CH2NC on Al/Co-terminated CoAl(110) / rev-vdW-DF2 / shortest bond from adsorbate C to surface Co: 1.87 Å / shortest bond from adsorbate C to surface Al: 2.45 Å / C-N bond length within the adsorbate: 1.28 Å / longest C-H bond length within the adsorbate: 1.10 Å